First-principles data

When orthorhombic Ag3In3Sn2 (space group Pmm2) (pressurized to 4 GPa) is calculated with LDA, the electronic density of states near the Fermi level (within about 0.2 eV) is 0.357 states/eV per atom.

We ran r2SCAN on cubic Ti3Pt (space group Pm-3n) (-1.5% [111] uniaxial strain) and found that its electronic density of states near the Fermi level (within about 0.2 eV) is 1.152 states/eV per atom.

When CrFeB8 (space group P2/m) (+1.2% biaxial strain in the (001) plane) is calculated with LAK (remark: doubtful: the average over energy may be far from the value at the Fermi level itself, and can even change the other way), the electronic density of states near the Fermi level (within about 0.2 eV) is 0.090 states/eV per atom.

When orthorhombic BiSbSe3 (space group Immm) is calculated with TPSS, the electronic density of states near the Fermi level (within about 0.2 eV) is 0.468 states/eV per atom.

When orthorhombic VW2N3 (space group Amm2) is calculated with PBEsol, the electronic density of states near the Fermi level (within about 0.2 eV) is 0.497 states/eV per atom.

We ran PBEsol on rhombohedral CdGeP2 (cadmium germanium diphosphide) (space group R3m) (using the CdSnP2 cell parameters) and found that its electronic density of states near the Fermi level (within about 0.2 eV) is 0.267 states/eV per atom and its avg. Fermi velocity vF is 3.448 10⁵ m/s.

When HfIrSi2 (space group Pmn21) is calculated with PBE, the electronic density of states near the Fermi level (within about 0.2 eV) is 0.396 states/eV per atom.

We ran rev-vdW-DF2 on hexagonal InBN2 (space group P-6m2) and found that its electronic density of states near the Fermi level (within about 0.2 eV) is 0.117 states/eV per atom.

When cubic Fe2CoNi (space group Fm-3m) is calculated with rVV10, the electronic density of states near the Fermi level (within about 0.2 eV) is 1.502 states/eV per atom, the avg. Fermi velocity vF is 1.923 10⁵ m/s, the spin polarization around the Fermi energy is -80.51 % and the maximum spin magnetic moment on a single atom is 2.650 Bohr magnetons.

When cubic MnCrAl2 (space group Fm-3m) is calculated with LDA, the electronic density of states near the Fermi level (within about 0.2 eV) is 0.715 states/eV per atom, the avg. Fermi velocity vF is 3.203 10⁵ m/s, the spin polarization around the Fermi energy is -47.25 %, the isotropic shear modulus μ (Hill approximation) is 76.30 GPa, the Hill Young's modulus EH is 198.7 GPa and the C11 is 215.2 GPa.

We ran optB88-vdW on orthorhombic TiW7 (space group Cmmm) and found that its electronic density of states near the Fermi level (within about 0.2 eV) is 0.586 states/eV per atom.

When a sheet of ZrSnSe4 (-2.4% uniaxial strain in its plane, at right angles to a shortest lattice vector) is calculated with PBEsol, the electronic density of states near the Fermi level (within about 0.2 eV) is 0.214 states/eV per atom.

We ran r2SCAN+D3(BJ) on rhombohedral ordered CuGaSe1.5Te0.5 (space group R3m) and found that its electronic density of states near the Fermi level (within about 0.2 eV) is 0.415 states/eV per atom.

We ran PBE+D3(BJ) on hexagonal TaReS4 (space group P-6m2) and found that its electronic density of states near the Fermi level (within about 0.2 eV) is 0.675 states/eV per atom, its spin polarization around the Fermi energy is 10.73 % and its maximum spin magnetic moment on a single atom is 0.261 Bohr magnetons.

We ran PBEsol on tetragonal SrAg2Si2 (space group I4/mmm) (pressurized to 4 GPa) and found that its electronic density of states near the Fermi level (within about 0.2 eV) is 0.283 states/eV per atom.

We ran LDA on cubic InAlO3 (space group Pm-3m) and found that its electronic density of states near the Fermi level (within about 0.2 eV) is 0.287 states/eV per atom.

When orthorhombic TiTaSi4 (space group F222) is calculated with LDA, the electronic density of states near the Fermi level (within about 0.2 eV) is 0.263 states/eV per atom.

We ran r2SCAN on orthorhombic CoPdPAs (space group Pmm2) and found that its electronic density of states near the Fermi level (within about 0.2 eV) is 0.461 states/eV per atom.

We ran revPBE on tetragonal ZrCuSi2 (space group P4/nmm) (-2% (001) biaxial strain) and found that its electronic density of states near the Fermi level (within about 0.2 eV) is 0.385 states/eV per atom.

When cubic VNiSi (space group F-43m) (+4.5% biaxial strain parallel to (111), zero out-of-plane strain) is calculated with LDA, the electronic density of states near the Fermi level (within about 0.2 eV) is 1.399 states/eV per atom, the avg. Fermi velocity vF is 1.162 10⁵ m/s, the spin polarization around the Fermi energy is 88.43 % and the maximum spin magnetic moment on a single atom is 0.972 Bohr magnetons.

We ran RPBE on Fe2PtNi (space group P2/m) (-1.5% biaxial strain in the (001) plane) and found that its electronic density of states near the Fermi level (within about 0.2 eV) is 0.822 states/eV per atom, its avg. Fermi velocity vF is 3.295 10⁵ m/s, its spin polarization around the Fermi energy is -58.23 % and its maximum spin magnetic moment on a single atom is 2.847 Bohr magnetons.

When orthorhombic Hf4Zr3Mn (space group Pmm2) (under +2.25% shear between [001] and [010]) is calculated with PBE, the electronic density of states near the Fermi level (within about 0.2 eV) is 0.995 states/eV per atom, the spin polarization around the Fermi energy is 9.39 %, the maximum spin magnetic moment on a single atom is 3.267 Bohr magnetons, the E_strain is 1.084 meV atom⁻¹ and the shearing stress (τ) is 0.678 GPa.

We ran LDA on orthorhombic Sc2YAlP4 (space group Pmmm) (pressurized to 5 GPa) and found that its electronic density of states near the Fermi level (within about 0.2 eV) is 0.121 states/eV per atom.

We ran revPBE on rhombohedral Co3NiSi4 (space group R3) (-3% (0001) biaxial strain) and found that its electronic density of states near the Fermi level (within about 0.2 eV) is 0.404 states/eV per atom.

We ran PBE on trigonal TiTa (space group P-3m1) and found that its electronic density of states near the Fermi level (within about 0.2 eV) is 1.462 states/eV per atom and its avg. Fermi velocity vF is 2.906 10⁵ m/s.

When cubic La2FeTiS6 (space group Fm-3m) is calculated with WC (remark: doubtful), the electronic density of states near the Fermi level (within about 0.2 eV) is 0.231 states/eV per atom.

We ran r2SCAN on SiC (space group Pmm2) and found that its electronic density of states near the Fermi level (within about 0.2 eV) is 0.138 states/eV per atom.

When Zr2W2C3 (space group R3m) (+1% biaxial strain in the (0001) plane, other dimensions held) is calculated with WC, the electronic density of states near the Fermi level (within about 0.2 eV) is 0.463 states/eV per atom.

When SbAlAs2 (space group P3m1) (on the lattice of GaAlAs2) is calculated with PBEsol, the electronic density of states near the Fermi level (within about 0.2 eV) is 0.329 states/eV per atom and the avg. Fermi velocity vF is 7.319 10⁵ m/s.

When hexagonal Au2GaBC2 (space group P-6m2) is calculated with LDA, the electronic density of states near the Fermi level (within about 0.2 eV) is 0.265 states/eV per atom.

We ran PBEsol on tetragonal MgNd2Cu2 (space group P4/mbm) (-2.4% biaxial strain parallel to (001), zero out-of-plane strain) (remark: doubtful) and found that its electronic density of states near the Fermi level (within about 0.2 eV) is 3.899 states/eV per atom and its E_strain is 34.96 meV atom⁻¹.

When monoclinic PtNiGeSi (space group P21/m) (+1.5% [010] uniaxial strain) is calculated with r2SCAN, the electronic density of states near the Fermi level (within about 0.2 eV) is 0.348 states/eV per atom, the E_strain is 1.277 meV atom⁻¹ and the uniaxial stress (tension positive) is 1.719 GPa.